Computed values

1. ScInN₂, slab cut parallel to the (110) plane, approximately 9 Å thick, {100} in cubic notation, with yttrium replacing the outermost scandium: DFT (PBEsol) mean NN distance 2.249 Å, thickness t measured between outermost atomic centres 7.047 Å, nearest-neighbour separation between a substitutional atom and the host film 2.286 Å
2. BeZn₂S₂Se (P3m1), (11-20) slab, t_film = 7.5 Å: DFT (r2SCAN) mean NN distance 2.198 Å, distance between the top and bottom atomic planes of the slab 6.376 Å, separation of the closest pair of atoms 2.057 Å
3. graphite (C) (P63/mmc), sheet, 2 layers: r2SCAN+rVV10 mean NN distance 1.418 Å, thickness t measured between outermost atomic centres 3.389 Å, average layer spacing d_avg 3.389 Å
4. hcp Rh, (0001) slab, t_film = 10.8 Å: DFT (PBEsol) mean NN distance 2.648 Å, distance between the top and bottom atomic planes of the slab 8.602 Å, separation of the closest pair of atoms 2.643 Å
5. Pb₃SSeTe (Imm2), (010) slab, t_film = 6.3 Å: DFT (PBE) mean NN distance 2.843 Å, distance between the top and bottom atomic planes of the slab 3.747 Å, separation of the closest pair of atoms 2.687 Å
6. MgZn2-type BaMg₂, (10-10) slab, t_film = 11.2 Å: DFT (LDA) mean NN distance 3.248 Å, distance between the top and bottom atomic planes of the slab 9.313 Å, separation of the closest pair of atoms 3.018 Å
7. CoCu (P-6m2), (11-20) surface, 6.1 Å film: DFT (PBEsol) mean NN distance 2.357 Å, distance between the top and bottom atomic planes of the slab 4.904 Å, separation of the closest pair of atoms 2.279 Å
8. HgZnSeTe (R3m), (11-20) slab, t_film = 4.4 Å: DFT (PBE) mean NN distance 2.533 Å, distance between the top and bottom atomic planes of the slab 3.077 Å, separation of the closest pair of atoms 2.404 Å
9. TaNbRu₂ (P4/mmm), (110) slab, t_film = 8.6 Å: DFT (PBEsol) mean NN distance 2.626 Å, distance between the top and bottom atomic planes of the slab 6.654 Å, separation of the closest pair of atoms 2.550 Å
10. WTiO₄ (I-4m2), (100) slab, t_film = 3.9 Å: DFT (PBE) mean NN distance 1.863 Å, distance between the top and bottom atomic planes of the slab 2.873 Å, separation of the closest pair of atoms 1.777 Å
11. LaCu₂Si₂ (I4/mmm), (100) slab, t_film = 6.2 Å: DFT (PBEsol) mean NN distance 2.514 Å, distance between the top and bottom atomic planes of the slab 4.303 Å, separation of the closest pair of atoms 2.348 Å
12. BiSi₂NbO₈ (I-4m2), (100) slab, t_film = 6.8 Å: DFT (r2SCAN) mean NN distance 1.714 Å, distance between the top and bottom atomic planes of the slab 5.883 Å, separation of the closest pair of atoms 1.592 Å
13. InBP₂, slab cut parallel to the (11-20) plane, slab thickness of about 7 Å, indexed in the ordered cell, P atoms nearest the surface replaced with N: DFT (PBE) mean NN distance 1.912 Å, thickness t measured between outermost atomic centres 5.168 Å, nearest-neighbour separation between a substitutional atom and the host film 1.387 Å
14. HfTa2NbO8 (Imm2), (010) surface, 7.0 Å film: DFT (PBE) mean NN distance 1.976 Å, distance between the top and bottom atomic planes of the slab 6.354 Å, separation of the closest pair of atoms 1.857 Å
15. Cs₂O (Pnnm), (001) slab, t_film = 4.2 Å: DFT (PBEsol) mean NN distance 2.730 Å, distance between the top and bottom atomic planes of the slab 2.676 Å, separation of the closest pair of atoms 2.730 Å
16. Ag₂S (Cmcm), (010) slab, t_film = 6.9 Å: DFT (r2SCAN) mean NN distance 2.403 Å, distance between the top and bottom atomic planes of the slab 6.690 Å, separation of the closest pair of atoms 2.372 Å